Computed values

According to r²SCAN, CSi in No. 194 has a conduction-band effective mass of 0.20 m_0. Measurements on CSi (alpha, wurtzite, P63mc) find an electron mass of 0.6 m_e (300 K). At the PBE level, As₃Ga₄P in No. 121 (-3% equibiaxial strain in (001)) shows a conduction-band effective mass of 0.04 m_0. In experiments on GaP0.25As0.75 (alloy, F-43m), the electron mass is 0.15 m_e (5.7e+18 carriers per cm³, 300 K, n-type, reflectivity and Faraday rotation). According to PBE, As₂FeLaO₆ in No. 160 (remark: doubtful) has a conduction-band effective mass of 3.31 m_0. At the PW91 level, Mg₂S₃SeZn₂ in No. 38 (biaxially strained by +2% in the (100) plane, cell otherwise fixed) shows a conduction-band effective mass of 0.19 m_0. According to PBEsol, AsS₃Tl₃ in No. 160 (sheared by +6.75% between the [0001] and [112̄0] axes) has a conduction-band effective mass of 0.32 m_0. At the PBE+D3(BJ) level, Cu₃NaO₂ in No. 166 shows a conduction-band effective mass of 2.89 m_0. According to PBEsol, HfO₆Pb₂Zr in No. 25 has a conduction-band effective mass of 0.32 m_0. At the LDA level, B₇N₈Sc in No. 8 (uniaxial strain ∥ [010]: +1%) (remark: doubtful) shows a conduction-band effective mass of 3.77 m_0. According to LDA, In₃N₆Sc₂Y in No. 5 has a conduction-band effective mass of 0.20 m_0. At the PBE+D3(BJ) level, Mo₄S₄SeTe₃ in No. 8 (+0.8% equibiaxial strain in (100)) (remark: doubtful: the gap is so narrow that the bands may be inverted) shows a conduction-band effective mass of 0.62 m_0. At the PBE level, MgSSeZn in No. 156 (biaxially strained by +3% in the (0001) plane, cell otherwise fixed) shows a conduction-band effective mass of 0.16 m_0. At the revPBE level, MoSeTe in No. 187 shows a conduction-band effective mass of 0.71 m_0.